Within DFT-r2SCAN, Cs3 I1 O5 (P4/nmm) is found to have a bulk modulus K of 29 GPa. Within DFT-r2SCAN, the (110) surface of Na23Ba6Ag (Fm-3m) is found to have an E$_{surf}$ of 0.28 J/m2. Ag2 Ca1 Se4 Si1 (I222) was studied in DFT-HSE06, where its volume per atom equals 24.9 A^3/atom. Within r2SCAN+rVV10, a neutral Zn vacancy in chalcopyrite zinc silicon diarsenide (I$\bar{4}$2d) (zinc-rich environment) is found to have an energy of formation of 2.47 eV. Li3 O8 V5 (R$\bar{3}$m) was studied in DFT-r2SCAN, where its calculated energy band gap equals 0.00 eV. As1 In3 P2 (Cc) was studied in r2SCAN+rVV10, where its net magnetization equals 0.00 μB/atom. Ba1 Cl6 Sn2 (P2$_1$/c) was studied in HSE06+D3, where its formation enthalpy equals -1.76 eV atom⁻¹. Al2 B2 Fe1 (P4/mbm) was studied in DFT-r2SCAN, where its theoretical density equals 4.59 g/cc, its ΔE vs. competing phases equals 61 meV/atom, its atomisation energy per atom equals 4.97 eV atom⁻¹ and its density of states at the Fermi level equals 0.30 per eV per atom. Within r2SCAN+U, V6O11 (P-1) is found to have a theoretical density of 4.65 g/cc and a ΔE vs. competing phases of -1 meV/atom. Au9 Ge2 N1 O11 (P1) was studied in DFT-r2SCAN, where its bulk modulus K equals 47 GPa. Within DFT-r2SCAN, the (001) surface of Pd1 Ti2 W1 (P4/mmm) is found to have an E$_{surf}$ of 1.89 J/m2. Within DFT-r2SCAN, SrLaMnNbO6 (Pc) is found to have a largest atomic magnetic moment of 4.13 μB, a saturation magnetization of 0.00 T and an energy of the lowest non-ferromagnetic order relative to the ferromagnetic state of -12 meV per magnetic atom. Experiment gives In3 La1 S6 (orthorhombic, Pbam) a density of 4.1 g/cm³ (directly measured density). In3 La1 S6 (P2$_1$/m) was studied in DFT-r2SCAN, where its theoretical density equals 4.96 g/cc, its ΔE vs. competing phases equals 31 meV/atom and its atomisation energy per atom equals 4.05 eV atom⁻¹. Bi1 O5 Pb1 V1 (P$\bar{1}$) was studied in DFT-HSE06, where its calculated smallest valence-to-conduction band separation at the same k-point equals 4.06 eV. Within r2SCAN+rVV10, Bi2 In5 Te1 (I4/mcm) is found to have a formation enthalpy of -0.05 eV atom⁻¹. Pb$_4$Zr$_3$TiO$_{12}$ (PZT 75/25) (P1) was studied in DFT-HSE06, where its volume per atom equals 14.1 A^3/atom. O48 Ru15 Y16 Zr1 (P$\bar{1}$) was studied in DFT-r2SCAN (remark: the magnetic order is undecided), where its largest atomic magnetic moment equals 0.62 μB, its saturation magnetization equals 0.18 T, its Fermi-level spin polarization magnitude equals 100 % and its energy of the lowest non-ferromagnetic order relative to the ferromagnetic state equals 2 meV per magnetic atom. Within DFT-r2SCAN, a H interstitial defect in Mn2 P2 Ra1 (I4/mmm) is found to have a relaxation volume of one H interstitial of 0.1 Å3 and a difference in total cell magnetic moment (with minus without one interstitial H atom) of 0.00 μB. Within DFT-r2SCAN, Hf48 Mg15 Mn1 N16 (Fmm2) is found to have a bulk modulus K of 123 GPa. Within r2SCAN+rVV10, Br1 Mo1 O4 Sm1 (C2/m) is found to have a formation enthalpy of -2.65 eV atom⁻¹. Within DFT-r2SCAN, P2 Sc3 Te1 (P6$_3$/mmc) is found to have a bulk modulus K of 91 GPa. Rb$_2$HfF$_6$ (rubidium hexafluorohafnate(IV)) (P$\bar{3}$m1) was studied in G₀W₀@r2SCAN, before the exciton, where its one-shot GW bandgap before subtracting the exciton binding energy equals 11.91 eV. Within r2SCANh, O48 Pb1 Ti16 Zn15 (R3) is found to have a calculated E$_g$ (with SOC) of 2.86 eV, a theoretical density of 5.47 g/cc and a ΔE vs. competing phases of 57 meV/atom. Within DFT-r2SCAN, L10 iron platinum is found to have a minimum site-exchange energy of two unlike atoms of 0.88 eV. Within derived from a search for surface states (r2SCAN+rVV10), MgCd2Se2S (Cmc21) (remark: may differ on a face or cut of like energy) is found to have a surface-to-bulk band gap ratio (semilocal DFT) of 100 %. Within DFT-r2SCAN, the (201) surface of Y4SbTe3 (Cmmm) is found to have an electron work function of 3.18 eV. Within r2SCAN0, Hf7ZrO16 (I-4m2) is found to have a calculated E$_g$ (with SOC) of 7.38 eV, a theoretical density of 10.10 g/cc and a ΔE vs. competing phases of 42 meV/atom. Ba16 O32 Ru1 Zr7 (P4/mmm) was studied in r2SCAN0 (remark: the magnetic order is undecided), where its largest atomic magnetic moment equals 1.18 μB and its saturation magnetization equals 0.03 T. Within DFT-HSE06, Ca5 Ga6 O14 (Cmc2$_1$) is found to have a formation enthalpy of -2.45 eV atom⁻¹. Within DFT-r2SCAN, the (121) surface of Ni4 Si4 Ti3 (Immm) (NM calculation) is found to have an electron work function of 4.62 eV. Within r2SCAN+rVV10, Ge3 Sr5 (I4/mcm) is found to have a shear modulus G of 24 GPa and a Young's modulus E of 57 GPa. Within DFT-r2SCAN, Ag2 Mg1 Si1 Te4 (I$\bar{4}$) is found to have a bulk modulus K of 43 GPa.